| Formula | Symmetry | System | Functional | Result |
|---|---|---|---|---|
| monoclinic W2ZnCaO8 | P2 | - | DFT-PBEsol | density ρ 6.971 g/cm³; mean nearest-neighbour (NN) spacing 1.893 Å; lattice parameter a 4.907 Å; b lattice parameter 5.837 Å; lattice parameter c 5.000 Å; conventional unit-cell parameter β 91.03 ° |
| monoclinic SnNi2MnS6 | Cm | (001)-plane biaxial strain: +3% | rev-vdW-DF2 | D(E) averaged from about 0.2 eV below to about 0.2 eV above EF 0.537 states/eV per atom; E(ε) − E(0) 15.32 meV atom⁻¹; average in-plane stress (tensile positive) 4.712 GPa |